Task: estimate the r2SCAN result for the 119Sn Mössbauer resonance in tetragonal SnZn2Ir4Ge [#123].
Answer: δIS (Sn, rel. to CaSnO3 or SnO2) 1.00 mm/s, quadrupole splitting ΔEQ of Sn 0.43 mm/s, main component Vzz of the EFG tensor at Sn -5.14 ×10²¹ V/m² and quadrupole asymmetry parameter for tin 0.00

Task: estimate the r2SCAN result for the 119Sn Mössbauer resonance in hexagonal SnFeHf [#189].
Answer: δIS (Sn, rel. to CaSnO3 or SnO2) 1.52 mm/s, quadrupole splitting ΔEQ of Sn -0.76 mm/s and main component Vzz of the EFG tensor at Sn 9.04 ×10²¹ V/m²

Task: estimate the r2SCAN+rVV10 result for the 119Sn Mössbauer resonance in monoclinic SnBa2GeN [#11].
Answer: δIS (Sn, rel. to CaSnO3 or SnO2) 2.12 mm/s, quadrupole splitting ΔEQ of Sn 1.60 mm/s, main component Vzz of the EFG tensor at Sn -17.5 ×10²¹ V/m² and quadrupole asymmetry parameter for tin 0.81

Q: What does r2SCAN give for the 119Sn Mössbauer resonance in hexagonal Sn2Pd4SrBa [#187]?
A: The δIS (Sn, rel. to CaSnO3 or SnO2) is 1.64 mm/s, the quadrupole splitting ΔEQ of Sn is -1.31 mm/s, the main component Vzz of the EFG tensor at Sn is 15.9 ×10²¹ V/m² and the quadrupole asymmetry parameter for tin is 0.00.

Task: estimate the r2SCAN result for the 119Sn Mössbauer resonance in orthorhombic SnNi2Hf2 [#65].
Answer: δIS (Sn, rel. to CaSnO3 or SnO2) 1.66 mm/s, quadrupole splitting ΔEQ of Sn 1.48 mm/s, main component Vzz of the EFG tensor at Sn -16.3 ×10²¹ V/m² and quadrupole asymmetry parameter for tin 0.80

Q: What does r2SCAN give for the 119Sn Mössbauer resonance in rhombohedral Sn2Au4MgBa [#166]?
A: The δIS (Sn, rel. to CaSnO3 or SnO2) is 2.14 mm/s, the quadrupole splitting ΔEQ of Sn is 0.04 mm/s, the main component Vzz of the EFG tensor at Sn is -0.45 ×10²¹ V/m² and the quadrupole asymmetry parameter for tin is 0.00.

Q: What does r2SCAN give for the 119Sn Mössbauer resonance in monoclinic SnTi3O8 [#3]?
A: The δIS (Sn, rel. to CaSnO3 or SnO2) is 0.08 mm/s, the quadrupole splitting ΔEQ of Sn is -0.35 mm/s, the main component Vzz of the EFG tensor at Sn is 3.91 ×10²¹ V/m² and the quadrupole asymmetry parameter for tin is 0.71.

Q: What does r2SCAN give for the 119Sn Mössbauer resonance in orthorhombic SnGaSr2 [#38]?
A: The δIS (Sn, rel. to CaSnO3 or SnO2) is 1.89 mm/s, the quadrupole splitting ΔEQ of Sn is 0.73 mm/s, the main component Vzz of the EFG tensor at Sn is -7.76 ×10²¹ V/m² and the quadrupole asymmetry parameter for tin is 0.95.